DFT results

monoclinic Cu3Ag2F8(110) surface (#12), 10.2 Å slab by hybrid DFT (HSE06) → calculated band gap 3.75 eV
tetragonal AlGaNi2Co2Ti2 (#115) by DFT (r2SCAN) → density of states within about 0.4 eV of the Fermi level 0.317 states/eV per atom, spin polarisation near the Fermi level 38.93 %, largest spin moment on one atom 1.413 μB
tetragonal CuAg3(110) surface (#123), 6.0 Å slab by DFT-PBEsol → work function 4.47 eV
tetragonal ZnLaPO(101) surface (#129), 7.3 Å slab by HSEsol+SOC → calculated band gap 1.94 eV; vs measured: bulk ZnLaPO (P4/nmm): band gap 1.5 eV (approximate)
Y2GeCl2, S substituting for Cl in a sheet, 1 in 14 by DFT-PBEsol (remark: doubtful) → work function 4.29 eV
orthorhombic ZrZn2Ge2(110) surface (#63), 11.2 Å slab by hybrid DFT (HSE06) → calculated band gap 0.00 eV
hexagonal Al3MnY3Si2 (#189) by hybrid DFT (HSE06) (remark: not the ground state) → density of states within about 0.4 eV of the Fermi level 0.326 states/eV per atom, spin polarisation near the Fermi level 6.03 %, largest spin moment on one atom 3.622 μB
trigonal W3TaSe7Te (#156), neutral W vacancy defect (site 3 of 3), 48-atom host supercell by hybrid DFT (HSE06) → density of states within about 0.4 eV of the Fermi level 0.357 states/eV per atom
In3Al2Sb5 (R3m), (11-20) surface, 4.5 Å film by hybrid DFT (HSE06) → ionization energy 5.33 eV
cubic GaCuLaCa(110) surface (#216), 12.8 Å slab by hybrid DFT (HSE06) (remark: doubtful: it includes the strain energy of another functional's geometry) → surface energy 0.81 J/m2
monoclinic Al2Ga3InAs6 (#5), Tl on the Ga site (site 1 of 2), 1 out of 12 by r2SCAN+D3(BJ) → substitution energy 1.17 eV
hexagonal CoTi6Se2(10-10) surface (#189), 5.9 Å slab by hybrid DFT (HSE06) → density of states within about 0.2 eV of the Fermi level 1.089 states/eV per atom
MoCuAl10 (P-1), neutral B interstitial, 36-atom cell, from the pure elements by r2SCAN+SOC (remark: doubtful: it includes the strain energy of another functional's geometry) → defect formation energy 1.01 eV
monoclinic PdPtBa4Br2 (#10), neutral Pd vacancy defect, 32-atom supercell, elemental reference states by DFT (r2SCAN) → defect formation energy 1.28 eV
Sn4Cu2Ag, slab cut parallel to the (10-11) plane, with a thickness of about 7 Å, orientation given in the ordered crystal's own axes by DFT (r2SCAN) → density of states within about 0.2 eV of the Fermi level 0.373 states/eV per atom
TiMoW4PtAl (Pm) by EAM (force field) → transverse speed of sound in a polycrystal 2.738 km/s, elastic Debye temperature 357.0 K
Fr2GeP2 (Ibam), neutral P vacancy, 30-atom cell by CAM-B3LYP → calculated widest gap near the Fermi level 3.294 eV, calculated gap between filled and empty levels 3.294 eV, net spin moment of the cell 1 μB, largest spin moment on one atom 0.211 μB
cubic CoMoTaTi(110) surface (#216), 8.7 Å slab by DFT-PBEsol → surface energy 2.73 J/m2
orthorhombic Hf2BN(100) surface (#63), 8.3 Å slab by DFT (r2SCAN) → mean distance to the nearest neighbour 2.075 Å, distance between the film's outermost nuclei 6.885 Å, shortest distance between two atoms 1.763 Å
monoclinic TaLi2O3(010) surface (#12), 4.4 Å slab by DFT (r2SCAN) → electron affinity 2.49 eV
orthorhombic CuPt2Mo (#65) by DFT (r2SCAN) → volume 14.3 Å³/atom
trigonal Zn2CdMgTe4 (#156) by PET-MAD-S 1.6 (machine-learned potential) → lowest optical phonon at the zone centre (negative if imaginary) 26.75 cm⁻¹
orthorhombic V2NiO6(010) surface (#38), 10.7 Å slab by PBEsol+U → net moment 0.22 μB/atom
monoclinic AuPd (#12), neutral H interstitial defect, 36-atom host supercell by DFT (r2SCAN) → largest shift of a host atom 0.072 Å